Calculated properties

Task: estimate the rev-vdW-DF2//r2SCAN+rVV10 result for XeF2 adsorbate on the (101) surface of α-cristobalite SiO2 bearing 2.4 Me3SiO– and 2.4 OH groups per nm² (coverage 0.61 per nm², reacted: split into Xe (unbound), F (on Si) and CH3F (with CH3 from the surface, unbound), 2 Xe-F bonds opened) (remark: not checked against measurements; one of several forms of this termination; other products may be lower).
Answer: reactive adsorption energy E_ads vs. gas-phase adsorbate (more negative = stronger binding) -4.99 eV

Q: What does RPBE-D3//r2SCAN+rVV10 give for OH adsorbed on Si(100)-(2×1), with one F on each dimer atom (coverage 0.85 per nm², reacted: its O on 2 Si, inserted into a surface bond, and in the surface 1 Si-Si bond opened) (remark: not checked against measurements; electrons probably enter the slab's conduction band, so it's sensitive to the cell and method; other products may be lower)?
A: The reactive adsorption energy E_ads vs. gas-phase adsorbate (more negative = stronger binding) is -2.99 eV.

Q: What does vdW-DF2 give for Cl2 adsorbed on bare Ru(0001) (coverage 0.99 per nm², reacted: split into 2 × Cl (on Ru), 1 Cl-Cl bond opened) (remark: the same calculation in r2SCAN+rVV10 missed its lab check)?
A: The reactive adsorption energy E_ads vs. gas-phase adsorbate (more negative = stronger binding) is -4.48 eV.

Q: What does rev-vdW-DF2//r2SCAN+rVV10 give for AlMe3 adsorbed on bare monoclinic HfO2(001) (coverage 0.95 per nm², reacted: split into AlC2H6 (on Hf and O) and CH3 (on Hf), 1 Al-C bond opened) (remark: not checked against measurements; counts from the monomer, though the vapour can be largely dimers; the surface is metastable, as it has a lower form; other products may be lower)?
A: The reactive adsorption energy E_ads vs. gas-phase adsorbate (more negative = stronger binding) is -3.13 eV.

Task: estimate the r2SCAN+rVV10 result for the MoF6 adsorption complex on Si0.5Ge0.5(100)-(2x1) at an hydrogen coverage of one atom per dimer atom (coverage 0.82 per nm², reacted: split into MoF4 (on Si) and 2 × F (on Si), 2 Mo-F bonds opened) (remark: not checked against measurements; one random arrangement of the alloy; other products may be lower).
Answer: reactive adsorption energy E_ads vs. gas-phase adsorbate (more negative = stronger binding) -1.92 eV

Task: estimate the RPBE-D3//r2SCAN+rVV10 result for WCl5 adsorbed on bare α-Al2O3(0001) (coverage 0.73 per nm², reacted: split into WCl4 (on Al and O) and Cl (on Al), 1 W-Cl bond opened) (remark: not checked against measurements; other products may be lower).
Answer: reactive adsorption energy E_ads vs. gas-phase adsorbate (more negative = stronger binding) -3.40 eV

Q: What does RPBE-D3//r2SCAN+rVV10 give for acetylacetone (enol) adsorbed on hydroxylated monoclinic ZrO2(-111), with 4.5 bridging OH per nm² (coverage 0.75 per nm², reacted: split into C5H7O2 (on Zr) and H (on O), 1 O-H bond opened) (remark: not checked against measurements; other products may be lower)?
A: The reactive adsorption energy E_ads vs. gas-phase adsorbate (more negative = stronger binding) is -1.32 eV.